Within PET-MAD-S 1.6 (machine-learned potential), GaBN2 in No. 156 is found to have an elastic stiffness constant C44 of 119.5 GPa, a Poisson's ratio νH in the Hill approximation of 0.282, a hardness (Vickers, empirical estimate) of 19.73 GPa, a longitudinal sound velocity vl (polycrystalline) of 9.058 km/s, a polycrystalline shear wave velocity of 4.991 km/s and a Debye temperature from elastic constants of 808.6 K.

Rb2MgMnF6 in No. 225 (spins alternating (111) planes) was studied in HSE06 hybrid DFT, where its largest on-site spin moment equals 4.647 μ_B.